Q: What does DFT (r2SCAN) give for Cu₂Ti₃O₈ (C2/m)?
A: The magnetic moment is 0.00 μB/atom.

Q: What does r²SCAN+rVV10 give for Na₂CdBr₄ (Cmmm)?
A: The pressure derivative of the band gap is 8.0 meV/GPa, the theoretical volume deformation potential of the band gap a_V is -0.14 eV, the theoretical change in the smallest direct energy gap per unit volumetric strain is 0.01 eV and the bulk modulus B is 17.7 GPa.

Task: estimate the DFT (r2SCAN) result for Mg₂FeB₆ (Pbam).
Answer: mean atoms-in-molecules (AIM) charge on Mg 1.70 e, mean atoms-in-molecules (AIM) charge on Fe 0.42 e and mean atoms-in-molecules (AIM) charge on B -0.64 e

Q: What does r²SCAN+U give for α-calcium chromite?
A: The energy separation to the next valence band of the same spin is 0.00 eV.

Task: estimate the DFT (r2SCAN) result for monazite-type CaSeO4 (P21/c).
Answer: electric field gradient V_zz at Ca 2.22 ×10²¹ V/m², asymmetry parameter of the electric field gradient at Ca 0.18, Ca quadrupolar coupling constant C_Q (absolute value) 2.19 MHz, highest nuclear quadrupole resonance frequency of calcium 0.467 MHz, electric field gradient V_zz at Se -1.01 ×10²¹ V/m² and asymmetry parameter of the electric field gradient at Se 0.68

Q: What does DFT (r2SCAN) give for Zr2Se3 (C2/c)?
A: The absorptive part of the interband relative permittivity at 3 eV is 6.3 and the absorptive part of the interband relative permittivity at 5 eV is 8.3.

Q: What does DFT (r2SCAN) give for Ti₁₁Co₄Al₉ (Cmmm)?
A: The resistivity × MFP, worst axis is 44.8 ×10⁻¹⁶ Ω m².

Q: What does r²SCAN+rVV10 give for C₇H₇IO₃ (P2₁/c)?
A: The theoretical min. direct gap is 4.23 eV and the theoretical electronic band gap E_g with SOC included is 4.10 eV.

Task: estimate the DFT (r2SCAN) result for Sc3BO6 (Cmc21).
Answer: stiffness matrix element C11 360 GPa, stiffness matrix element C12 74.3 GPa, stiffness matrix element C13 118 GPa, stiffness matrix element C22 270 GPa, stiffness matrix element C23 96.7 GPa and stiffness matrix element C33 404 GPa

Q: What does DFT (r2SCAN) give for SrPdAl₃ (Cmcm)?
A: The unscreened Drude plasma frequency ħω_p is 4.01 eV, the lowest bare plasma energy over all polarisations is 3.73 eV, the lowest plasmon frequency is 13.04 eV, the −ε_1/ε_2 at 633 nm is 0.44, the solar absorptance α_s (opaque) is 38 % and the light transmittance τ_v of a 10 nm layer is 30 %.

Q: What does DFT (r2SCAN) give for CdRuF₆ (R3̄)?
A: The average Bader volume of Cd is 14.3 Å3, the average Bader volume of Ru is 10.5 Å3 and the average Bader volume of F is 14.5 Å3.

Q: What does DFT (r2SCAN) give for Sr₂Ag₄SbAs₃ (P4̄m2)?
A: The unscreened Drude plasma frequency ħω_p is 4.20 eV, the lowest bare plasma energy over all polarisations is 1.21 eV, the lowest plasmon frequency is 12.70 eV, the solar absorptance α_s (opaque) is 50 %, the light transmittance τ_v of a 10 nm layer is 41 % and the width of the photon-energy range with hyperbolic dispersion is 0.85 eV.

Task: estimate the DFT (r2SCAN) result for MnTi4Se8 (F-43m).
Answer: 3d-projected electron count per Mn site in the occupied bands 5.3, centroid of the occupied Mn 3d PDOS (E_F = 0) -3.58 eV, 3d-projected electron count per Ti site in the occupied bands 2.6, centroid of the occupied Ti 3d PDOS (E_F = 0) -2.85 eV, 4p-projected electron count per Se site in the occupied bands 4.6 and centroid of the occupied Se 4p PDOS (E_F = 0) -3.34 eV

Q: What does r²SCAN+rVV10 shifted to the HSE06 gap give for RbKPbS₂ (C2/m)?
A: The long-wavelength refractive index is 2.10, the ε_∞ is 4.39, the refractive index n (λ = 589 nm) is 2.27, the Δn(λ → ∞) is 0.123, the Δn(589 nm) is 0.349 and the threshold energy for direct absorption of 1 per micrometer is 1.92 eV.

Q: What does DFT (r2SCAN) give for ScCo₅Al₄ (P4/mmm)?
A: The plasma frequency ω_p is 3.15 eV, the Fermi velocity v_F (rms) is 4.12 ×10⁵ m/s, the electrical resistivity times electron MFP is 22.3 ×10⁻¹⁶ Ω m², the lowest plasma frequency ω_p is 2.80 eV, the largest principal value of ω_p is 3.32 eV and the resistivity–mean free path product along the best axis is 20.8 ×10⁻¹⁶ Ω m².

Task: estimate the DFT (r2SCAN) result for Mn4Pd5Cu (Pmmm).
Answer: Mn 3d partial density of states at the Fermi level per eV per Mn atom 0.10, Pd 4d partial density of states at the Fermi level per eV per Pd atom 0.058 and Cu 3d partial density of states at the Fermi level per eV per Cu atom 0.10

Task: estimate the DFT (r2SCAN) result for ScMgZr2N (P4/mmm).
Answer: electric field gradient V_zz at Sc -5.64 ×10²¹ V/m², asymmetry parameter of the electric field gradient at Sc 0.00, Sc quadrupolar coupling constant C_Q (absolute value) 30.0 MHz, highest nuclear quadrupole resonance frequency of scandium 6.43 MHz, electric field gradient V_zz at Mg -0.12 ×10²¹ V/m² and asymmetry parameter of the electric field gradient at Mg 0.00

Q: What does DFT (r2SCAN) give for cerium oxytelluride (I4/mmm)?
A: The 5s-projected electron count per Te site in the occupied bands is 1.7, the DOS-weighted average of E − E_VBM over occupied Te 5s states is -11.48 eV, the 5p-projected electron count per Te site in the occupied bands is 4.7 and the DOS-weighted average of E − E_VBM over occupied Te 5p states is -2.98 eV.

Task: estimate the DFT (r2SCAN) result for Ac₃InO₆ (Cmc2₁).
Answer: theoretical minimum direct band gap with spin-orbit coupling 2.91 eV

Task: estimate the r²SCAN+U+rVV10 result for CsAgCo₂Cl₆ (C2/c).
Answer: atomic volume 27.1 A^3/atom

Task: estimate the DFT (r2SCAN) result for CuCoSiS₄ (Imma).
Answer: convex hull distance ΔE_hull 0.0 meV atom⁻¹, E_coh 4.21 eV per atom and density 4.25 g/cm³

Task: estimate the DFT (r2SCAN) result for CoIrAl₂ (P4/mmm).
Answer: plasma frequency ω_p 4.51 eV, Fermi velocity v_F (rms) 7.83 ×10⁵ m/s, electrical resistivity times electron MFP 19.9 ×10⁻¹⁶ Ω m², lowest plasma frequency ω_p 4.08 eV, largest principal value of ω_p 4.71 eV and resistivity–mean free path product along the best axis 17.7 ×10⁻¹⁶ Ω m²

Q: What does DFT (r2SCAN) give for Sr₃Al₄O₉ (P1̄)?
A: The 3p-projected electron count per Al site in the occupied bands is 0.7, the DOS-weighted average of E − E_VBM over occupied Al 3p states is -2.84 eV, the 2p-projected electron count per O site in the occupied bands is 5.3 and the DOS-weighted average of E − E_VBM over occupied O 2p states is -1.74 eV.

Q: What does r²SCAN+U give for LiMn₂(PO₄)₂ (P2₁)?
A: The largest magnetic moment from the spin density integrated over an atomic sphere is 4.07 Bohr magnetons and the ΔE (lowest non-altermagnetic order minus lowest altermagnetic order) is -14 meV per magnetic atom.